DFT results

Fe8Ni2In3Ga [Pm]; GGA-PBEsol; average bond length from Ga to its 14 closest atoms 2.731 Å; average bond length from In to its 14 closest atoms 2.786 Å